Calculated properties

With r2SCAN + SOC, we obtain for p-type carriers in Ta₂Pt₃S₈ [Pbam] (remark: The undoped crystal's own electrons and holes change the coefficient by 10 μV/K or more up to 10¹⁸ per cm³ at 600 K and up to 10¹⁹ at 900 K, and the second set's often at heavier doping and lower temperature too. Those values, of which some even have their sign reversed, hang on the gap, and on giving electrons and holes the same relaxation time. r2SCAN usually makes a gap too narrow. HSE06 gives these bands a gap of 1.15 eV) a Seebeck coefficient at 600 K (doping 1e+18 per cm³) of 615 μV/K, a Seebeck coefficient at 600 K (doping 1e+19 per cm³) of 433 μV/K, a Seebeck coefficient at 600 K (doping 1e+20 per cm³) of 239 μV/K and a Seebeck coefficient at 600 K (doping 1e+21 per cm³) of 93 μV/K.
Calculations on holes in La2AlN3 [C2/c] with r2SCAN + SOC yield a Seebeck coefficient at 600 K (doping 1e+18 per cm³) of 732 μV/K, a Seebeck coefficient at 600 K (doping 1e+19 per cm³) of 534 μV/K, a Seebeck coefficient at 600 K (doping 1e+20 per cm³) of 338 μV/K and a Seebeck coefficient at 600 K (doping 1e+21 per cm³) of 158 μV/K.
Calculations on conduction-band electrons in half-Heusler YNiBi with HSE06 + SOC yield a Seebeck coefficient at 600 K (doping 1e+18 per cm³) of -9 μV/K, a Seebeck coefficient at 600 K (doping 1e+19 per cm³) of -99 μV/K, a Seebeck coefficient at 600 K (doping 1e+20 per cm³) of -246 μV/K and a Seebeck coefficient at 600 K (doping 1e+21 per cm³) of -90 μV/K.
With r2SCAN + SOC, we obtain for p-type carriers in monoclinic silver carbonate (remark: The undoped crystal's own electrons and holes change the coefficient by 10 μV/K or more up to 10¹⁸ per cm³ at 600 K and up to 10¹⁹ at 900 K, and the second set's often at heavier doping and lower temperature too. Those values hang on the gap, and on giving electrons and holes the same relaxation time. r2SCAN usually makes a gap too narrow. HSE06 gives these bands a gap of 1.87 eV) a Seebeck coefficient at 600 K (doping 1e+18 per cm³) of 709 μV/K, a Seebeck coefficient at 600 K (doping 1e+19 per cm³) of 521 μV/K, a Seebeck coefficient at 600 K (doping 1e+20 per cm³) of 324 μV/K and a Seebeck coefficient at 600 K (doping 1e+21 per cm³) of 136 μV/K.
With r2SCAN + SOC, we obtain for conduction-band electrons in hexagonal lanthanum hydroxide a Seebeck coefficient at 600 K (doping 1e+18 per cm³) of -525 μV/K, a Seebeck coefficient at 600 K (doping 1e+19 per cm³) of -328 μV/K, a Seebeck coefficient at 600 K (doping 1e+20 per cm³) of -149 μV/K and a Seebeck coefficient at 600 K (doping 1e+21 per cm³) of -39 μV/K.
Calculations on p-type carriers in RhAsSe [P2₁3] with HSE06 + SOC yield a Seebeck coefficient at 600 K (doping 1e+18 per cm³) of 662 μV/K, a Seebeck coefficient at 600 K (doping 1e+19 per cm³) of 464 μV/K, a Seebeck coefficient at 600 K (doping 1e+20 per cm³) of 270 μV/K and a Seebeck coefficient at 600 K (doping 1e+21 per cm³) of 102 μV/K.
With HSE06 + SOC, we obtain for conduction-band electrons in CdSiN₂ [Pna2₁] a Seebeck coefficient at 600 K (doping 1e+18 per cm³) of -447 μV/K, a Seebeck coefficient at 600 K (doping 1e+19 per cm³) of -253 μV/K and a Seebeck coefficient at 600 K (doping 1e+20 per cm³) of -94 μV/K.
With r2SCAN + SOC, we obtain for conduction-band electrons in BiGaTeO₆ [P312] a Seebeck coefficient at 600 K (doping 1e+18 per cm³) of -566 μV/K, a Seebeck coefficient at 600 K (doping 1e+19 per cm³) of -370 μV/K, a Seebeck coefficient at 600 K (doping 1e+20 per cm³) of -192 μV/K and a Seebeck coefficient at 600 K (doping 1e+21 per cm³) of -70 μV/K.
With r2SCAN + SOC, we obtain for p-type carriers in CaCuScSeS₂ [Cmcm] (remark: The undoped crystal's own electrons and holes change the coefficient by 10 μV/K or more up to 10¹⁸ per cm³ at 900 K, and the second set's often at heavier doping and lower temperature too. Those values hang on the gap, and on giving electrons and holes the same relaxation time. r2SCAN usually makes a gap too narrow. HSE06 gives these bands a gap of 1.64 eV) a Seebeck coefficient at 600 K (doping 1e+18 per cm³) of 655 μV/K, a Seebeck coefficient at 600 K (doping 1e+19 per cm³) of 458 μV/K, a Seebeck coefficient at 600 K (doping 1e+20 per cm³) of 268 μV/K and a Seebeck coefficient at 600 K (doping 1e+21 per cm³) of 102 μV/K.
Calculations on electrons in PbGaO(BO3) [Pnma] with r2SCAN + SOC yield a Seebeck coefficient at 600 K (doping 1e+18 per cm³) of -705 μV/K, a Seebeck coefficient at 600 K (doping 1e+19 per cm³) of -507 μV/K, a Seebeck coefficient at 600 K (doping 1e+20 per cm³) of -310 μV/K and a Seebeck coefficient at 600 K (doping 1e+21 per cm³) of -122 μV/K.
Calculations on conduction-band electrons in Pt₂S₃ (platinum sesquisulfide) [R-3m] with HSE06 + SOC yield a Seebeck coefficient at 600 K (doping 1e+18 per cm³) of 10 μV/K, a Seebeck coefficient at 600 K (doping 1e+19 per cm³) of 10 μV/K, a Seebeck coefficient at 600 K (doping 1e+20 per cm³) of 10 μV/K and a Seebeck coefficient at 600 K (doping 1e+21 per cm³) of 12 μV/K.
With HSE06, we obtain for electrons in TmMgSn [I4/mmm] a Seebeck coefficient at 600 K (doping 1e+18 per cm³) of -1 μV/K, a Seebeck coefficient at 600 K (doping 1e+19 per cm³) of -1 μV/K, a Seebeck coefficient at 600 K (doping 1e+20 per cm³) of -1 μV/K and a Seebeck coefficient at 600 K (doping 1e+21 per cm³) of -3 μV/K.
Calculations on electrons in TaVO5 [P4/n] with r2SCAN + SOC yield a Seebeck coefficient at 600 K (doping 1e+18 per cm³) of -664 μV/K, a Seebeck coefficient at 600 K (doping 1e+19 per cm³) of -466 μV/K, a Seebeck coefficient at 600 K (doping 1e+20 per cm³) of -271 μV/K and a Seebeck coefficient at 600 K (doping 1e+21 per cm³) of -95 μV/K.
With HSE06 + SOC, we obtain for holes in BaMgF4 [Cmc21] (remark: The holes are so heavy that they may hop rather than move in bands, which the calculation assumes) a Seebeck coefficient at 600 K (doping 1e+18 per cm³) of 899 μV/K, a Seebeck coefficient at 600 K (doping 1e+19 per cm³) of 701 μV/K, a Seebeck coefficient at 600 K (doping 1e+20 per cm³) of 502 μV/K and a Seebeck coefficient at 600 K (doping 1e+21 per cm³) of 304 μV/K.
With r2SCAN + SOC, we obtain for p-type carriers in Rb₂CO₃ (rubidium carbonate) [P2₁/c] (remark: The holes are so heavy that they may hop rather than move in bands, which the calculation assumes) a Seebeck coefficient at 600 K (doping 1e+18 per cm³) of 815 μV/K, a Seebeck coefficient at 600 K (doping 1e+19 per cm³) of 617 μV/K, a Seebeck coefficient at 600 K (doping 1e+20 per cm³) of 418 μV/K and a Seebeck coefficient at 600 K (doping 1e+21 per cm³) of 217 μV/K.
With HSE06 + SOC, we obtain for electrons in SrSnF6 [Fm-3m] a Seebeck coefficient at 600 K (doping 1e+18 per cm³) of -534 μV/K, a Seebeck coefficient at 600 K (doping 1e+19 per cm³) of -337 μV/K, a Seebeck coefficient at 600 K (doping 1e+20 per cm³) of -155 μV/K and a Seebeck coefficient at 600 K (doping 1e+21 per cm³) of -42 μV/K.
With HSE06 + SOC, we obtain for p-type carriers in Zn₃Al₂S₆ [R3] a Seebeck coefficient at 600 K (doping 1e+18 per cm³) of 686 μV/K, a Seebeck coefficient at 600 K (doping 1e+19 per cm³) of 488 μV/K, a Seebeck coefficient at 600 K (doping 1e+20 per cm³) of 291 μV/K and a Seebeck coefficient at 600 K (doping 1e+21 per cm³) of 111 μV/K.
Calculations on holes in Sc2TeS2 [Immm] with HSE06 + SOC yield a Seebeck coefficient at 600 K (doping 1e+18 per cm³) of 475 μV/K, a Seebeck coefficient at 600 K (doping 1e+19 per cm³) of 282 μV/K, a Seebeck coefficient at 600 K (doping 1e+20 per cm³) of 127 μV/K and a Seebeck coefficient at 600 K (doping 1e+21 per cm³) of 71 μV/K.
With HSE06 + SOC, we obtain for conduction-band electrons in BaPtS₂ [Cmcm] a Seebeck coefficient at 600 K (doping 1e+18 per cm³) of -592 μV/K, a Seebeck coefficient at 600 K (doping 1e+19 per cm³) of -399 μV/K, a Seebeck coefficient at 600 K (doping 1e+20 per cm³) of -237 μV/K and a Seebeck coefficient at 600 K (doping 1e+21 per cm³) of -112 μV/K.
Calculations on conduction-band electrons in Ba₂BN₂F [Pnma] with HSE06 + SOC yield a Seebeck coefficient at 600 K (doping 1e+18 per cm³) of -654 μV/K, a Seebeck coefficient at 600 K (doping 1e+19 per cm³) of -457 μV/K, a Seebeck coefficient at 600 K (doping 1e+20 per cm³) of -270 μV/K and a Seebeck coefficient at 600 K (doping 1e+21 per cm³) of -110 μV/K.
Calculations on conduction-band electrons in Zr₂Pt₂InSb [I-42d] with r2SCAN + SOC (remark: The undoped crystal's own electrons and holes change the coefficient by 10 μV/K or more up to 10¹⁸ per cm³ at 900 K, and the second set's often at heavier doping and lower temperature too. Those values hang on the gap, and on giving electrons and holes the same relaxation time. HSE06 gives these bands a gap of 1.16 eV) yield a Seebeck coefficient at 600 K (doping 1e+18 per cm³) of -682 μV/K, a Seebeck coefficient at 600 K (doping 1e+19 per cm³) of -484 μV/K, a Seebeck coefficient at 600 K (doping 1e+20 per cm³) of -287 μV/K and a Seebeck coefficient at 600 K (doping 1e+21 per cm³) of -106 μV/K.
Calculations on conduction-band electrons in BiIn₃S₄ [Cc] with HSE06 + SOC yield a Seebeck coefficient at 600 K (doping 1e+18 per cm³) of -428 μV/K, a Seebeck coefficient at 600 K (doping 1e+19 per cm³) of -235 μV/K and a Seebeck coefficient at 600 K (doping 1e+20 per cm³) of -85 μV/K.
Calculations on conduction-band electrons in lautite (CuAsS) with HSE06 + SOC yield a Seebeck coefficient at 600 K (doping 1e+18 per cm³) of -557 μV/K, a Seebeck coefficient at 600 K (doping 1e+19 per cm³) of -393 μV/K, a Seebeck coefficient at 600 K (doping 1e+20 per cm³) of -216 μV/K and a Seebeck coefficient at 600 K (doping 1e+21 per cm³) of -67 μV/K.
Calculations on conduction-band electrons in Ba₃In₂WO₉ [P-3m1] with HSE06 + SOC yield a Seebeck coefficient at 600 K (doping 1e+18 per cm³) of -796 μV/K, a Seebeck coefficient at 600 K (doping 1e+19 per cm³) of -597 μV/K, a Seebeck coefficient at 600 K (doping 1e+20 per cm³) of -398 μV/K and a Seebeck coefficient at 600 K (doping 1e+21 per cm³) of -196 μV/K.
Calculations on electrons in CsBr3 [Pnma] with HSE06 + SOC (remark: The electrons are so heavy that they may hop rather than move in bands, which the calculation assumes) yield a Seebeck coefficient at 600 K (doping 1e+18 per cm³) of -786 μV/K, a Seebeck coefficient at 600 K (doping 1e+19 per cm³) of -587 μV/K, a Seebeck coefficient at 600 K (doping 1e+20 per cm³) of -389 μV/K and a Seebeck coefficient at 600 K (doping 1e+21 per cm³) of -188 μV/K.
With r2SCAN + SOC, we obtain for conduction-band electrons in SrAl₂SiO₃N₂ [P2₁2₁2₁] a Seebeck coefficient at 600 K (doping 1e+18 per cm³) of -464 μV/K, a Seebeck coefficient at 600 K (doping 1e+19 per cm³) of -270 μV/K and a Seebeck coefficient at 600 K (doping 1e+20 per cm³) of -105 μV/K.
Calculations on p-type carriers in C₁₂H₈O₁₄Sr₂ [P-1] with r2SCAN + SOC yield a Seebeck coefficient at 600 K (doping 1e+18 per cm³) of 700 μV/K, a Seebeck coefficient at 600 K (doping 1e+19 per cm³) of 502 μV/K, a Seebeck coefficient at 600 K (doping 1e+20 per cm³) of 304 μV/K and a Seebeck coefficient at 600 K (doping 1e+21 per cm³) of 106 μV/K.
Calculations on p-type carriers in BeAlB [F-43m] with r2SCAN + SOC (remark: The undoped crystal's own electrons and holes change the coefficient by 10 μV/K or more up to 10²⁰ per cm³ at 300 K, up to 10²⁰ at 600 K and up to 10²⁰ at 900 K, and the second set's often at heavier doping and lower temperature too. Those values hang on the gap, and on giving electrons and holes the same relaxation time. r2SCAN can close a real gap. HSE06 gives these bands a gap of 0.24 eV) yield a Seebeck coefficient at 600 K (doping 1e+18 per cm³) of 22 μV/K, a Seebeck coefficient at 600 K (doping 1e+19 per cm³) of 36 μV/K, a Seebeck coefficient at 600 K (doping 1e+20 per cm³) of 123 μV/K and a Seebeck coefficient at 600 K (doping 1e+21 per cm³) of 66 μV/K.
With HSE06 + SOC, we obtain for holes in Sr2CaAs2 [Ibam] a Seebeck coefficient at 600 K (doping 1e+18 per cm³) of 599 μV/K, a Seebeck coefficient at 600 K (doping 1e+19 per cm³) of 402 μV/K, a Seebeck coefficient at 600 K (doping 1e+20 per cm³) of 221 μV/K and a Seebeck coefficient at 600 K (doping 1e+21 per cm³) of 96 μV/K.
With r2SCAN + SOC, we obtain for conduction-band electrons in BiInO₂ [P6₃/mmc] (remark: The undoped crystal's own electrons and holes change the coefficient by 10 μV/K or more up to 10²¹ per cm³ at 300 K, up to 10²¹ at 600 K and up to 10²¹ at 900 K, and the second set's often at heavier doping and lower temperature too. Those values, of which some even have their sign reversed, hang on the overlap, and on giving electrons and holes the same relaxation time. r2SCAN can close a real gap) a Seebeck coefficient at 600 K (doping 1e+18 per cm³) of 1 μV/K, a Seebeck coefficient at 600 K (doping 1e+19 per cm³) of 1 μV/K, a Seebeck coefficient at 600 K (doping 1e+20 per cm³) of 1 μV/K and a Seebeck coefficient at 600 K (doping 1e+21 per cm³) of 3 μV/K.
With r2SCAN + SOC, we obtain for conduction-band electrons in Sr₂Sb [I4/mmm] (remark: The undoped crystal's own electrons and holes change the coefficient by 10 μV/K or more up to 10²⁰ per cm³ at 300 K, up to 10²¹ at 600 K and up to 10²¹ at 900 K, and the second set's often at heavier doping and lower temperature too. Those values, of which some even have their sign reversed, hang on the overlap, and on giving electrons and holes the same relaxation time. r2SCAN can close a real gap. HSE06 gives these bands no gap) a Seebeck coefficient at 600 K (doping 1e+18 per cm³) of -1 μV/K, a Seebeck coefficient at 600 K (doping 1e+19 per cm³) of -2 μV/K, a Seebeck coefficient at 600 K (doping 1e+20 per cm³) of -7 μV/K and a Seebeck coefficient at 600 K (doping 1e+21 per cm³) of -34 μV/K.
With r2SCAN + SOC, we obtain for p-type carriers in LaAlTeO₆ [P-31c] a Seebeck coefficient at 600 K (doping 1e+18 per cm³) of 835 μV/K, a Seebeck coefficient at 600 K (doping 1e+19 per cm³) of 636 μV/K, a Seebeck coefficient at 600 K (doping 1e+20 per cm³) of 438 μV/K and a Seebeck coefficient at 600 K (doping 1e+21 per cm³) of 241 μV/K.